PET-OMat-S (machine-learned potential) gives NiCoFe2B2 in Cm, monoclinic a shear modulus (Hill average) of 107.4 GPa, a Young's modulus (Hill average) of 280.1 GPa, a highest zone-centre vibration of the computed cell of 518.0 cm⁻¹ and an energy of mixing from Fe3NiB2 and Co3NiB2 in the Fmm2 structure of 2.493 meV/atom. MACE-MPA-0 (machine-learned potential) predicts that SnSi2GeO8 in P-1 has a shear modulus (Hill average) of 145.6 GPa, a Young's modulus (Hill average) of 361.5 GPa, a highest zone-centre vibration of the computed cell of 832.2 cm⁻¹, an energy of mixing from SnSi3O8 and SnGe3O8 in the C2/m structure of -4.956 meV/atom, a Poisson's ratio (Hill average) of 0.241 and a longitudinal speed of sound in a polycrystal of 8.835 km/s. r²SCAN gives cubic BaTiO3 in Pm-3m a shear modulus (Hill average) of 118.9 GPa, a Young's modulus (Hill average) of 292.6 GPa, a Poisson's ratio (Hill average) of 0.230, a longitudinal speed of sound in a polycrystal of 7.472 km/s, a transverse speed of sound in a polycrystal of 4.423 km/s and an elastic Debye temperature of 624.5 K. Measurements on BaTiO3 (Pm-3m) find a Young's modulus of 120 GPa (cubic, ceramic, above Tc). Measurements on BaTiO3 (P4mm) find a shear modulus of 37 GPa (298 K), a longitudinal speed of sound of 5.5 km/s (sample density 5.6 g/cm3) and a transverse speed of sound of 3160 m/s (298 K, poled ceramic, constant D (piezoelectrically stiffened)). Measurements on BaTiO3 (tetragonal, P4mm) find a Poisson's ratio of 0.332 (polycrystal, 293 K). PET-MAD-S 1.6 (machine-learned potential) predicts that ordered Zn0.25Cd0.75Se0.5S0.25Te0.25 in Pm, monoclinic has a shear modulus (Hill average) of 18.07 GPa, a Young's modulus (Hill average) of 48.29 GPa, a highest zone-centre vibration of the computed cell of 285.0 cm⁻¹, an energy of mixing from Cd4Se2STe and Zn4Se2STe in the Pmm2 structure of 6.135 meV/atom, a Poisson's ratio (Hill average) of 0.336 and a longitudinal speed of sound in a polycrystal of 3.683 km/s.